Simulation summary

According to DD-r2SCAN, Hf-site Ru in monoclinic HfO2 (N↑ − N↓ equivalent to 0 μB at q = -2 and 1 μB at q = -3) (remark: a lower electronic state was found; one charge is never the lowest (negative U); the host also self-traps holes; such values missed their lab check) has a classical (Franck-Condon) emission energy for radiative hole capture at charge -3 of 2.97 eV.